DFT results

Q: What does HSEsol give for a film, in (100) orientation, of Zr2Ge (about 8 Å thick, with Si for the outermost Ge)?
A: The workfunction is 3.51 eV.